First-principles data

Compound & Space group & Method & Remark & E_f [eV atom⁻¹] \\
\hline
Hf6HgPb2 & P-62m & r2SCAN+rVV10 & - & -0.11 \\
ZrPdIn5 & P4/mmm & TM & doubtful: it includes the strain energy of another functional's geometry & -0.32 \\
V2WMo2 & R-3m & r2SCAN+SOC & - & -0.11 \\
Zr2SSe2Te & Cm & rev-vdW-DF2 & doubtful: it includes the strain energy of another functional's geometry & -1.32 \\
Ni5GeAs2 & Immm & DFT (PBEsol) & - & -0.30 \\
Cu3NiO4 & Fmmm & r2SCAN-L & doubtful: it includes the strain energy of another functional's geometry & -0.83 \\
PbCdSn2S4 & Imma & PET-OMat-S (machine-learned potential) & - & -0.45 \\
Cs2UI6 & Fm-3m & rMS-RPBEl & doubtful: it includes the strain energy of another functional's geometry & -1.13 \\